Calculated properties

When D022 VNi3 in I4/mmm, No. 139 is calculated with PBEsol+DMFT, the max. long-lived d moment (PM state) is 0.250 Bohr magnetons, the highest instantaneous on-site magnetic moment of the d electrons is 1.907 Bohr magnetons and the mass enhancement m*/m is 1.411.

We ran PBEsol+DMFT on Mn2P in I4/mcm and found that its max. long-lived d moment (PM state) is 0.759 Bohr magnetons, its highest instantaneous on-site magnetic moment of the d electrons is 2.082 Bohr magnetons and its mass enhancement m*/m is 1.882.

We ran PBEsol+DMFT on FeC2N2S2 in C2/m, No. 12 (ε = +1.5% along [100], all other strain components zero) (remark: not the ground state) and found that its max. long-lived d moment (PM state) is 3.769 Bohr magnetons and its highest instantaneous on-site magnetic moment of the d electrons is 3.810 Bohr magnetons.

We ran PBEsol+DMFT on NiB4 in R-3m, No. 166 (biaxial ε_∥ = -1%, (0001) plane) and found that its max. long-lived d moment (PM state) is 0.000 Bohr magnetons, its highest instantaneous on-site magnetic moment of the d electrons is 1.048 Bohr magnetons and its mass enhancement m*/m is 1.060.

When BaSrLaRuO6 in R3, No. 146 is calculated with PBEsol+DMFT (remark: not the ground state), the max. long-lived d moment (PM state) is 2.389 Bohr magnetons and the highest instantaneous on-site magnetic moment of the d electrons is 2.701 Bohr magnetons.

We ran PBEsol+DMFT on Sr2MnSnO6 in I4/m, No. 87 (+2.4% (001) biaxial strain, out-of-plane dimension fixed) and found that its max. long-lived d moment (PM state) is 3.007 Bohr magnetons and its highest instantaneous on-site magnetic moment of the d electrons is 3.204 Bohr magnetons.

We ran PBEsol+DMFT on PdHgS2 in P3m1, No. 156 and found that its max. long-lived d moment (PM state) is 0.059 Bohr magnetons, its highest instantaneous on-site magnetic moment of the d electrons is 0.992 Bohr magnetons and its mass enhancement m*/m is 1.060.

We ran PBEsol+DMFT on AgCuCl6 in R-3, No. 148 and found that its max. long-lived d moment (PM state) is 0.004 Bohr magnetons and its highest instantaneous on-site magnetic moment of the d electrons is 0.296 Bohr magnetons.